First-principles data

| Crystal | Symmetry | Theory | Result | expt. |
|---|---|---|---|---|
| SiP | P42/m, no. 84 | DFT-r2SCAN | density 2.01 g/cm³; energy above competing phases 26 meV/atom; cohesive energy 4.18 eV/atom | SiP (Cmc21): density 2.4 g/cm³ (powder) |
| CuSe | P63/mmc | HSE06+D3 | density 6.11 g/cm³; energy above competing phases 106 meV/atom | CuSe (klockmannite (α), P63/mmc): density 5.99 g/cm³ |
| Ni5O8 | P-1, no. 2 | r2SCAN+U | density 5.84 g/cm³; energy above competing phases 93 meV/atom | - |
| Ba4SnTeS4 | P1, no. 1 | r2SCAN+rVV10 | density 4.52 g/cm³; cohesive energy 4.67 eV/atom | - |
| Lu2HfO5 | Cmcm, no. 63 | DFT-r2SCAN | density 8.47 g/cm³; energy above competing phases 41 meV/atom; cohesive energy 7.45 eV/atom | - |
| Cs2SnGeTe4 | C2, no. 5 | r2SCAN+rVV10 | density 5.14 g/cm³; energy above competing phases 47 meV/atom; cohesive energy 3.03 eV/atom | - |
| Al3BC | P63/mmc, no. 194 | DFT-r2SCAN | density 2.85 g/cm³; energy above competing phases 8 meV/atom; cohesive energy 5.11 eV/atom | - |
| ZrAuAl | F-43m, no. 216 | DFT-r2SCAN | density 8.40 g/cm³; energy above competing phases 28 meV/atom; cohesive energy 4.90 eV/atom | - |
| CdZn4O5 | I-4 | DFT-r2SCAN | density 6.00 g/cm³; energy above competing phases 33 meV/atom; cohesive energy 3.64 eV/atom | - |
| MgTaCoB6 | Pmma | DFT-r2SCAN | density 6.89 g/cm³; energy above competing phases 63 meV/atom; cohesive energy 6.09 eV/atom; states at Fermi level 0.25 per eV per atom | - |
| LiVO3 | P21/c, no. 14 | DFT-r2SCAN | density 3.02 g/cm³; energy above competing phases -8 meV/atom; cohesive energy 5.49 eV/atom | LiVO3 (monoclinic, C2/c): density 3.0005 g/cm³ |
| LaRhSn | P-62m, no. 189 | DFT-r2SCAN | density 8.66 g/cm³; energy above competing phases -56 meV/atom; cohesive energy 5.15 eV/atom; states at Fermi level 0.83 per eV per atom | - |
| Sr3YO4 | I4/mmm | DFT-r2SCAN | density 5.36 g/cm³; energy above competing phases 133 meV/atom; cohesive energy 5.55 eV/atom; states at Fermi level 0.20 per eV per atom | - |
| LuGaO3 | R-3c | DFT-r2SCAN | density 7.45 g/cm³; cohesive energy 5.97 eV/atom | LuGaO3 (phase not stated): density 8.8 g/cm³ |
| Gd2MnN2 | I4/mmm, no. 139 | DFT-r2SCAN | density 8.43 g/cm³; energy above competing phases 16 meV/atom; cohesive energy 5.58 eV/atom; states at Fermi level 0.19 per eV per atom | - |
| Zr4CN2Cl2 | P-3m1 | r2SCAN+D4 | density 5.69 g/cm³; energy above competing phases 111 meV/atom; states at Fermi level 0.20 per eV per atom | - |